According to r2SCAN meta-GGA, the (010) surface of Cd2ZnWO6 in P21/c (8.2 Å film) has an ionization energy of 6.4 eV.
According to r²SCAN+rVV10, a lithium-for-aluminum substitution (LiAl) in D0c AlPt₃ (substituted fraction x = 1/8) (remark: doubtful: the cell's symmetry or starting geometry may have kept it from a lower structure) has a substitution energy of 1.6 eV.
At the HSE06 hybrid DFT level, CaCdOS in Pmm2 (remark: doubtful: the cell and its end members may not have kept one structure) shows an energy of mixing from Ca2OS and Cd2OS in the Pmmn structure of -15.21 meV/atom.
At the GGA-PBEsol level, a bismuth-for-platinum substitution (BiPt) in L12 Fe₃Pt in Pm3̄m (substituted fraction x = 1/8) shows a density of states within about 0.4 eV of the Fermi level of 1.203 states/eV per atom, a spin polarisation near the Fermi level of -26.33 % and a largest spin moment on one atom of 2.553 μB.
According to HISS, the (100) surface of MgLaPd2Al in P4/nmm (8.5 Å film) (remark: doubtful: it includes the strain energy of another functional's geometry) has a surface energy of 1.1 J/m2.
According to PET-MAD-S 1.6 (machine-learned potential), FrNa₂P in Pmmn has a bulk modulus of 20 GPa.
In experiments on undoped NiF2 (P42/mnm), the band gap is 9.0 eV. At the r2SCAN meta-GGA level, an iron-for-nickel substitution (FeNi) in nickel fluoride in Cmmm (substituted fraction x = 1/8) shows a computed widest gap near the Fermi level of 1.929 eV and a computed gap between filled and empty levels of 0.547 eV.
At the HSEsol level, Si11C in P3m1 shows a density of states within about 0.4 eV of the Fermi level of 0.032 states/eV per atom.